r2SCAN-D4//ωB97X-D3(BJ) run on reactant complex of the gas-phase oxidative addition Rh(acac)(CO) + HI → RhH(acac)I(CO), singlet; acac: acetylacetonate (remark: not checked against measurements) finished: H_rel (298 K, separated reactants as zero) = -96.3 kJ/mol
PBE0-D3(BJ)//ωB97X-D3(BJ) run on the product complex of the gas-phase ligand exchange Nb((CH3)3CN)(N(CH3)2)3 + AlCl3 → Nb((CH3)3CN)(N(CH3)2)2Cl + Al(N(CH3)2)Cl2, singlet (remark: not checked against measurements) finished: H_rel (298 K, separated reactants as zero) = -256.9 kJ/mol
r2SCAN-D4//ωB97X-D3(BJ) run on reactant complex of the gas-phase reaction MoOF4 + Si(OH)3(Si(OH)3) → MoO(Si(OH)3)F3 + SiF(OH)3, singlet; second reactant: a molecular model of an oxygen vacancy, which is an Si-Si bond; surface modeled: silica (remark: not checked against measurements) finished: H_rel (298 K, separated reactants as zero) = -82.1 kJ/mol
r2SCAN-D4//ωB97X-D3(BJ) run on intermediate minimum on the potential energy surface for the gas-phase oxidative addition RuH2(PF3)3 + H2 → RuH4(PF3)3, in the singlet state, with the new bonds and those yet to be cleaved (remark: not checked against measurements) finished: H_rel (298 K, separated reactants as zero) = -90.4 kJ/mol
PW6B95-D3(BJ)//ωB97X-D3(BJ) run on reactant complex of the gas-phase abstraction Cu(iPr-amd) + OH → Cu(CH3CH(CH3)NC(CH3)NC(CH3)CH3) + H2O, doublet; iPr-amd: N,N'-diisopropylacetamidinate (remark: not checked against measurements) finished: H_rel (298 K, separated reactants as zero) = -285.7 kJ/mol
PW6B95-D3(BJ)//ωB97X-D3(BJ) run on pre-reactive complex in the gas-phase reaction of MoOCl4 with SiF(OH)(OSiH3)2 to form MoO(OSiF(OSiH3)2)Cl3 and HCl, singlet; second reactant: a molecular model of a silanol beside a fluoride; surface modeled: silica (remark: not checked against measurements) finished: H_rel (298 K, separated reactants as zero) = -69.6 kJ/mol
r2SCAN-D4//ωB97X-D3(BJ) run on product complex for the gas-phase abstraction reaction AlH(CH3)2 + NH2 → AlH(CH2)(CH3) + NH3, multiplicity = 2 (remark: not checked against measurements) finished: H_rel (298 K, separated reactants as zero) = -138.2 kJ/mol
PBE0-D3(BJ)//ωB97X-D3(BJ) run on ligand-exchange intermediate for HfCl4(g) + SiH2Cl2(g) → HfHCl3(g) + SiHCl3(g), in the singlet state, with the new bonds and those yet to be cleaved (remark: not checked against measurements) finished: H_rel (298 K, separated reactants as zero) = 82.2 kJ/mol
ωB97M-V//ωB97X-D3(BJ) run on product complex for the gas-phase ligand-exchange reaction MoO2I2 + SiH(CH3)3 → MoH(O)2I + SiI(CH3)3, total electron spin 0 (remark: not checked against measurements) finished: H_rel (298 K, separated reactants as zero) = 4.9 kJ/mol
ωB97M-V//ωB97X-D3(BJ) run on pre-reaction complex for the gas-phase abstraction reaction AlF3 + SiH3 → AlF2 + SiH3F, multiplicity = 2 (remark: not checked against measurements) finished: H_rel (298 K, separated reactants as zero) = -28.7 kJ/mol
PW6B95-D3(BJ)//ωB97X-D3(BJ) run on pre-reaction complex of the gas-phase protolysis NbF5 + (CH3)2NNH2 → Nb(CH3N(CH3)NH)F4 + HF, total electron spin 0 (remark: not checked against measurements) finished: H_rel (298 K, separated reactants as zero) = -122.9 kJ/mol
r2SCAN-D4//ωB97X-D3(BJ) run on the reactant complex of the gas-phase oxidative addition Rh(acac)(cod) + HI → RhH(acac)(cod)I, singlet; acac: acetylacetonate, cod: 1,5-cyclooctadiene (remark: not checked against measurements) finished: H_rel (298 K, separated reactants as zero) = -55.0 kJ/mol
r2SCAN-D4//ωB97X-D3(BJ) run on the reactant complex of the gas-phase reaction Ru(cyclo[CHCHCHCHN])(EtCp) + Si(NH2)4 → Ru(NHSi(NH2)3)(EtCp) + cyclo[CHCHCHCHNH], singlet; second reactant: a molecular model of an amino group; surface modeled: silicon nitride (remark: not checked against measurements) finished: H_rel (298 K, separated reactants as zero) = -25.6 kJ/mol
PBE0-D3(BJ)//ωB97X-D3(BJ) run on reactant complex of the gas-phase abstraction Pt(CH3)2(cod) + Cl → Pt(CH2)(CH3)(cod) + HCl, doublet; cod: 1,5-cyclooctadiene (remark: not checked against measurements) finished: H_rel (298 K, separated reactants as zero) = -140.3 kJ/mol
PW6B95-D3(BJ)//ωB97X-D3(BJ) run on product complex of the gas-phase ligand exchange Mo(CH2CHCH2)Cp(CO)2 + BH3 → MoHCp(CO)2 + BH2CH2CHCH2, total electron spin 0 (remark: not checked against measurements) finished: H_rel (298 K, separated reactants as zero) = -75.8 kJ/mol
PW6B95-D3(BJ)//ωB97X-D3(BJ) run on Mo(NH2)F5···SiF(NH2)3 product complex formed from MoF6 and Si(NH2)4 in the gas phase, singlet; second reactant: a molecular model of an amino group; surface modeled: silicon nitride (remark: not checked against measurements) finished: H_rel (298 K, separated reactants as zero) = -114.5 kJ/mol